## Y8C3Se4O (R-3m), neutral selenium self-interstitial, calculated in a cell of 32 atoms
r²SCAN results
greatest distance moved by any host atom: 2.264 Å

## VW2GeSi5 (I4mm), (110)-oriented surface, 6.8 Å thin film
PBEsol results
average DOS within approximately ±0.2 eV of the Fermi level: 0.760 states/eV per atom

## 1T'-WTe2 (P21/m)
r2SCAN+D3(BJ) results
calculated energy gap: 0.00 eV
observed: WTe2 (1T', 6-layer polytype): band gap 0.06 eV (quantum spin Hall monolayer on bilayer graphene/6H-SiC, ARPES)

## CoNi3 (P-6m2), neutral nickel vacancy (next to 12 Ni), 36-atom simulation cell, Ni-rich chemical potentials
MACE-MPA-0 (machine-learned potential) results
E_f: 1.53 eV

## HgPb3Te4 (Pm-3m)
MS2 results
remark: doubtful
average DOS within approximately ±0.4 eV of the Fermi level: 0.379 states/eV per atom

## As2Te2S (C2/m)
rev-vdW-DF2 results
remark: doubtful: the gap is so narrow that the bands may be inverted
harmonic mean of the directional hole effective masses: 0.103 m_e

## SnGe (Cm)
mBEEF results
remark: doubtful: it includes the strain energy of another functional's geometry
formation enthalpy: 0.08 eV per atom

## La5B2N4O2 (P-1), neutral boron vacancy, calculated in a cell of 26 atoms
HSE06 results
average DOS within approximately ±0.4 eV of the Fermi level: 0.138 states/eV per atom

## Fe2PdNi (I4/mmm), (100)-oriented surface, 3.6 Å thin film
PBEsol+DMFT results
largest screened d-shell local moment in the paramagnetic phase: 2.792 Bohr magnetons
largest unscreened (instantaneous) d-shell local moment: 2.922 Bohr magnetons

## Mg3LaRh8 (Cm), neutral rhodium vacancy (site 2 of 4), calculated in a cell of 36 atoms
HISS results
average DOS within approximately ±0.4 eV of the Fermi level: 0.482 states/eV per atom

## Ti3SiO8 (Cm), neutral oxygen vacancy (site 3 of 8), calculated in a cell of 36 atoms
PBEsol+DMFT results
largest screened d-shell local moment in the paramagnetic phase: 0.937 Bohr magnetons
largest unscreened (instantaneous) d-shell local moment: 1.422 Bohr magnetons

## In3Al2P2As3 (Imm2), (100)-oriented surface, 4.1 Å thin film
r²SCAN results
CBM depth below vacuum: 3.51 eV

## ScMnPt2 (I4/mmm), (100)-oriented surface, 4.1 Å thin film
PBEsol results
surface energy σ: 1.78 J m⁻²

## Mg2HfPd9 (P4/mmm), neutral palladium vacancy (site 2 of 4), 48-atom supercell, referenced to the pure elements
r²SCAN results
E_f: 1.35 eV

## Pt4Si (P4/nmm), (100) surface, 7.9 Å film
r2SCAN+D3(BJ) results
electron work function: 5.30 eV

## FePtCo2Mn8 (Pm)
PET-OMat-S (machine-learned potential) results
K_0: 32 GPa